At the ωB97M-V//ωB97X-D3(BJ) level, gaseous VI (name: vanadium monoiodide) (remark: a ground state's spin is unsure) shows a V 4s AO contribution to the excess-electron MO (optimized anion) of 77 %, an I 5p AO contribution to the excess-electron MO (optimized anion) of 6 %, a fraction of the relaxed anion's excess-electron orbital outside the occupied free-atom shells of 14 % and a r_rms of the extra electron's orbital in the relaxed anion of 2.5 angstrom.